Computed values

- amorphous In-Zn-O with In:Zn = 5:1, In atom (bonded to 6 O; 2.62 Å from the defect) at an O vacancy holding two H (charge +2; as one H on metal and a hydroxyl; the missing O was bonded to 2 In and 1 Zn; nearest metals Zn at 1.9 Å, In at 2.3 Å, In at 2.5 Å, Zn at 2.7 Å and In at 3.4 Å): r2SCAN (remark: not checked against measurements; a learned potential made the glass; without the cell's charged background, about 0.2 eV higher per unit of positive charge; with the core hole its sign may differ) initial-state chemical shift of the In 1s binding energy from its mean in the defect-free film 0.31 eV, In 1s binding energy shift in the initial-state approximation, relative to the same atom without the defect 0.13 eV
- amorphous In-Zn-O with In:Zn = 1:1, In atom (bonded to 5 O; 2.96 Å from the defect) at an O vacancy with one H 2.0 Å away (charge -1; as H on metal; the missing O was bonded to 3 In and 1 Zn; the metals nearest to the vacant site are Zn at 1.5 Å, In at 2.0 Å, In at 2.3 Å, In at 2.8 Å and In at 3.0 Å): r2SCAN (remark: not checked against measurements; a learned potential made the glass; it may ionize in a larger cell; metals trap two of the electrons, and in HSE06 such forms are almost never as stable as charge +1; without the cell's charged background, about 0.2 eV higher per unit of positive charge; with the core hole its sign may differ) initial-state chemical shift of the In 1s binding energy from its mean in the defect-free film -0.18 eV, In 1s binding energy shift in the initial-state approximation, relative to the same atom without the defect -0.05 eV
- amorphous In2O3, In atom (bonded to 5 O; 3.17 Å from the defect) at interstitial H (charge -1; as a hydroxyl; nearest metals In at 2.5 Å, In at 2.7 Å, In at 2.9 Å, In at 2.9 Å and In at 3.1 Å): r2SCAN (remark: not checked against measurements; a learned potential made the glass; the structure isn't a minimum in HSE06; it may ionize in a larger cell; metals trap two of the electrons, and in HSE06 such forms are almost never as stable as charge +1; without the cell's charged background, about 0.2 eV higher per unit of positive charge; with the core hole its sign may differ) initial-state chemical shift of the In 1s binding energy from its mean in the defect-free film -0.15 eV, In 1s binding energy shift in the initial-state approximation, relative to the same atom without the defect 0.03 eV
- amorphous In-Ga-O with In:Ga = 3:1, In atom (bonded to 5 O; 3.75 Å from the defect) at interstitial H (charge -1; as a hydroxyl; nearest metals Ga at 2.7 Å, Ga at 2.7 Å, In at 2.8 Å, In at 2.8 Å and Ga at 3.2 Å): r2SCAN (remark: not checked against measurements; a learned potential made the glass; metals trap two of the electrons, and in HSE06 such forms are almost never as stable as charge +1; includes a lasting rearrangement of the glass; without the cell's charged background, about 0.2 eV higher per unit of positive charge; with the core hole its sign may differ) initial-state chemical shift of the In 1s binding energy from its mean in the defect-free film -0.11 eV, In 1s binding energy shift in the initial-state approximation, relative to the same atom without the defect 0.13 eV
- amorphous phase of In-Ga-Zn-O with 2:1:2 cation stoichiometry, In atom (with a share of the trapped electrons; neighbours O at 2.11, 2.23, 2.24, 2.25 and 2.41 Å; nearest metal In at 2.93 Å; 1.97 Å from the defect) at an O vacancy (charge 0; the missing O was bonded to 2 In and 1 Ga; nearest metals In at 1.5 Å, In at 2.0 Å, Ga at 2.1 Å, Ga at 3.2 Å and Zn at 3.4 Å): r2SCAN (remark: not checked against measurements; a learned potential made the glass; with the core hole its sign may differ) initial-state chemical shift of the In 1s binding energy from its mean in the defect-free film 0.00 eV, In 1s binding energy shift in the initial-state approximation, relative to the same atom without the defect 0.36 eV
- amorphous In-Ga-O with In:Ga = 1:1, In atom (neighbours O at 2.07, 2.10, 2.14, 2.25 and 2.31 Å; nearest metal Ga at 3.28 Å; 3.21 Å from the defect) at an O vacancy (charge +2; the missing O was bonded to 3 In; nearest metals In at 2.7 Å, In at 2.7 Å, Ga at 2.8 Å, In at 2.9 Å and In at 3.2 Å): r2SCAN (remark: not checked against measurements; a learned potential made the glass; without the cell's charged background, about 0.2 eV higher per unit of positive charge; with the core hole its sign may differ) initial-state chemical shift of the In 1s binding energy from its mean in the defect-free film 0.67 eV, In 1s binding energy shift in the initial-state approximation, relative to the same atom without the defect 0.38 eV
- amorphous In-Ga-Zn oxide (In:Ga:Zn = 2:3:1), In atom (bonded to 6 O; 3.03 Å from the defect) at interstitial H (charge -1; as H on metal; nearest metals In at 1.7 Å, In at 3.0 Å, Ga at 3.1 Å, Ga at 3.3 Å and Ga at 3.6 Å): r2SCAN (remark: not checked against measurements; a learned potential made the glass; usually not the lowest form at this charge; without the cell's charged background, about 0.2 eV higher per unit of positive charge; with the core hole its sign may differ) initial-state chemical shift of the In 1s binding energy from its mean in the defect-free film 0.19 eV, In 1s binding energy shift in the initial-state approximation, relative to the same atom without the defect 0.04 eV
- amorphous In-Ga-O with In:Ga = 1:5, In atom (bonded to 6 O; 2.43 Å from the defect) at an O vacancy holding two H (charge +2; as one H on metal and a hydroxyl; the missing O was bonded to 3 Ga; nearest metals Ga at 1.9 Å, Ga at 2.2 Å, Ga at 2.3 Å, In at 3.5 Å and Ga at 3.7 Å): r2SCAN (remark: not checked against measurements; a learned potential made the glass; without the cell's charged background, about 0.2 eV higher per unit of positive charge; with the core hole its sign may differ) initial-state chemical shift of the In 1s binding energy from its mean in the defect-free film 0.34 eV, In 1s binding energy shift in the initial-state approximation, relative to the same atom without the defect 0.28 eV
- amorphous phase of In-Ga-Zn-O with 5:1:3 cation stoichiometry, In atom (bonded to 5 O and 1 H; to 5 O without the defect; 1.93 Å from the defect) at an O vacancy with one H 3.7 Å away (charge +1; as H on metal; the missing O was bonded to 3 In and 1 Zn; the metals nearest to the vacant site are Zn at 1.6 Å, In at 2.1 Å, In at 2.6 Å, Zn at 3.0 Å and In at 3.0 Å): r2SCAN (remark: not checked against measurements; a learned potential made the glass; without the cell's charged background, about 0.2 eV higher per unit of positive charge; with the core hole its sign may differ) initial-state chemical shift of the In 1s binding energy from its mean in the defect-free film 0.19 eV, In 1s binding energy shift in the initial-state approximation, relative to the same atom without the defect 0.15 eV
- amorphous phase of In-Ga-Zn-O with 2:1:3 cation stoichiometry, In atom (bonded to 4 O; to 6 O without the defect; 2.64 Å from the defect) at an O vacancy (charge +2; the missing O was bonded to 3 In and 1 Zn; nearest metals Zn at 2.1 Å, In at 2.2 Å, In at 2.4 Å, In at 2.6 Å and In at 3.5 Å): r2SCAN (remark: not checked against measurements; a learned potential made the glass; includes a lasting rearrangement of the glass; without the cell's charged background, about 0.2 eV higher per unit of positive charge; with the core hole its sign may differ) initial-state chemical shift of the In 1s binding energy from its mean in the defect-free film 0.15 eV, In 1s binding energy shift in the initial-state approximation, relative to the same atom without the defect 0.29 eV
- amorphous In-Ga-O with In:Ga = 1:2, In atom (bonded to 5 O; 3.62 Å from the defect) at an O vacancy with one H 4.3 Å away (charge +1; as H on metal; the missing O was bonded to 1 In and 2 Ga; the metals nearest to the vacant site are Ga at 1.9 Å, In at 2.0 Å, Ga at 2.3 Å, In at 2.9 Å and Ga at 3.5 Å): r2SCAN (remark: not checked against measurements; a learned potential made the glass; without the cell's charged background, about 0.2 eV higher per unit of positive charge; with the core hole its sign may differ) initial-state chemical shift of the In 1s binding energy from its mean in the defect-free film 0.10 eV, In 1s binding energy shift in the initial-state approximation, relative to the same atom without the defect -0.03 eV
- amorphous phase of In-Ga-Zn-O with 3:1:1 cation stoichiometry, In atom (bonded to 5 O; 4.00 Å from the defect) at an O vacancy (charge 0; the missing O was bonded to 2 In and 2 Zn; nearest metals Zn at 1.5 Å, In at 1.9 Å, In at 2.3 Å, Zn at 2.3 Å and Zn at 3.5 Å): r2SCAN (remark: not checked against measurements; a learned potential made the glass; it may ionize in a larger cell; with the core hole its sign may differ) initial-state chemical shift of the In 1s binding energy from its mean in the defect-free film 0.25 eV, In 1s binding energy shift in the initial-state approximation, relative to the same atom without the defect -0.06 eV
- amorphous In-Ga-Zn oxide (In:Ga:Zn = 3:1:2), In atom (bonded to 6 O; 2.85 Å from the defect) at interstitial H (charge -1; as a hydroxyl; nearest metals Ga at 2.3 Å, Zn at 2.6 Å, In at 2.7 Å, Ga at 2.8 Å and In at 2.8 Å): r2SCAN (remark: not checked against measurements; a learned potential made the glass; it may ionize in a larger cell; metals trap two of the electrons, and in HSE06 such forms are almost never as stable as charge +1; without the cell's charged background, about 0.2 eV higher per unit of positive charge; with the core hole its sign may differ) initial-state chemical shift of the In 1s binding energy from its mean in the defect-free film 0.06 eV, In 1s binding energy shift in the initial-state approximation, relative to the same atom without the defect -0.02 eV
- amorphous In-Zn-O with In:Zn = 2:1, In atom (bonded to 5 O; 3.90 Å from the defect) at interstitial H (charge -1; as H on metal; nearest metals Zn at 1.7 Å, In at 2.0 Å, Zn at 2.5 Å, In at 3.1 Å and In at 3.3 Å): r2SCAN (remark: not checked against measurements; a learned potential made the glass; usually not the lowest form at this charge; includes a lasting rearrangement of the glass; without the cell's charged background, about 0.2 eV higher per unit of positive charge; with the core hole its sign may differ) initial-state chemical shift of the In 1s binding energy from its mean in the defect-free film -0.47 eV, In 1s binding energy shift in the initial-state approximation, relative to the same atom without the defect 0.10 eV
- amorphous In-Zn-O with In:Zn = 1:2, In atom (bonded to 6 O; 3.26 Å from the defect) at interstitial H (charge -1; as H on metal; nearest metals Zn at 1.6 Å, In at 1.8 Å, Zn at 2.4 Å, Zn at 2.9 Å and Zn at 3.1 Å): r2SCAN (remark: not checked against measurements; a learned potential made the glass; usually not the lowest form at this charge; without the cell's charged background, about 0.2 eV higher per unit of positive charge; with the core hole its sign may differ) initial-state chemical shift of the In 1s binding energy from its mean in the defect-free film -0.26 eV, In 1s binding energy shift in the initial-state approximation, relative to the same atom without the defect -0.07 eV
- amorphous In-Ga oxide (In:Ga = 2:1), In atom (bonded to 6 O; 3.62 Å from the defect) at an O vacancy holding one H (charge +1; as H on metal; the missing O was bonded to 4 In; nearest metals In at 2.2 Å, In at 2.2 Å, In at 2.4 Å, In at 2.6 Å and In at 3.6 Å): r2SCAN (remark: not checked against measurements; a learned potential made the glass; without the cell's charged background, about 0.2 eV higher per unit of positive charge; with the core hole its sign may differ) initial-state chemical shift of the In 1s binding energy from its mean in the defect-free film -0.39 eV, In 1s binding energy shift in the initial-state approximation, relative to the same atom without the defect 0.13 eV
- amorphous InGaZnO4, In atom (with a share of the trapped electrons; neighbours O at 2.07, 2.22 and 2.28 Å; nearest metal Zn at 3.05 Å; 2.08 Å from the defect) at an O vacancy holding one H (charge -1; as H on metal; the missing O was bonded to 3 In and 1 Zn; nearest metals In at 2.1 Å, In at 2.1 Å, In at 2.4 Å, Zn at 2.4 Å and Zn at 3.0 Å): r2SCAN (remark: not checked against measurements; a learned potential made the glass; it may ionize in a larger cell; metals trap two of the electrons, and in HSE06 such forms are almost never as stable as charge +1; without the cell's charged background, about 0.2 eV higher per unit of positive charge; with the core hole its sign may differ) initial-state chemical shift of the In 1s binding energy from its mean in the defect-free film -0.38 eV, In 1s binding energy shift in the initial-state approximation, relative to the same atom without the defect -0.30 eV
- amorphous phase of In-Ga-Zn-O with 1:1:4 cation stoichiometry, In atom (with a share of the trapped electrons; neighbours O at 2.06, 2.09 and 2.13 Å; nearest metal Zn at 2.76 Å; 1.78 Å from the defect) at an O vacancy (charge 0; the missing O was bonded to 1 In and 2 Zn; nearest metals Zn at 1.6 Å, Zn at 1.7 Å, In at 1.8 Å, Zn at 2.8 Å and In at 3.0 Å): r2SCAN (remark: not checked against measurements; a learned potential made the glass; with the core hole its sign may differ) initial-state chemical shift of the In 1s binding energy from its mean in the defect-free film -0.12 eV, In 1s binding energy shift in the initial-state approximation, relative to the same atom without the defect -0.17 eV
- amorphous phase of In-Ga-Zn-O with 4:1:1 cation stoichiometry, In atom (bonded to 5 O; to 4 O without the defect; 3.86 Å from the defect) at an O vacancy (charge 0; the missing O was bonded to 4 In; nearest metals In at 1.8 Å, In at 2.0 Å, In at 2.4 Å, In at 2.7 Å and In at 3.6 Å): r2SCAN (remark: not checked against measurements; a learned potential made the glass; it may ionize in a larger cell; with the core hole its sign may differ) initial-state chemical shift of the In 1s binding energy from its mean in the defect-free film -0.19 eV, In 1s binding energy shift in the initial-state approximation, relative to the same atom without the defect -0.14 eV
- amorphous phase of In-Ga-Zn-O with 1:4:1 cation stoichiometry, In atom (bonded to 6 O; 3.69 Å from the defect) at an O vacancy (charge 0; the missing O was bonded to 1 In, 2 Ga and 1 Zn; nearest metals Ga at 1.5 Å, Zn at 1.7 Å, Ga at 2.3 Å, In at 2.3 Å and Ga at 3.5 Å): r2SCAN (remark: not checked against measurements; a learned potential made the glass; with the core hole its sign may differ) initial-state chemical shift of the In 1s binding energy from its mean in the defect-free film 0.16 eV, In 1s binding energy shift in the initial-state approximation, relative to the same atom without the defect 0.10 eV
- amorphous phase of In-Ga-Zn-O with 10:1:1 cation stoichiometry, In atom (neighbours O at 2.08, 2.10, 2.17, 2.19 and 2.23 Å; nearest metal Zn at 3.15 Å; 2.33 Å from the defect) at an O vacancy (charge +2; the missing O was bonded to 2 In and 1 Zn; nearest metals Zn at 1.9 Å, In at 2.2 Å, In at 2.3 Å, In at 3.2 Å and In at 3.5 Å): r2SCAN (remark: not checked against measurements; a learned potential made the glass; without the cell's charged background, about 0.2 eV higher per unit of positive charge; with the core hole its sign may differ) initial-state chemical shift of the In 1s binding energy from its mean in the defect-free film 0.44 eV, In 1s binding energy shift in the initial-state approximation, relative to the same atom without the defect 0.65 eV